DFT results

Q: What does r2SCAN give for Tl4PbO3 [R3m]?
A: The volume is 23.5 Å³/atom.

Task: estimate the BEEF-vdW against the same mixture result for KNa$_5$Bi$_2$ [P4/mmm] (compare: mixture) (remark: relaxed again to a volume 8% larger than its try's).
Answer: energy in BEEF-vdW above the mixture of its competing phases 10 meV per atom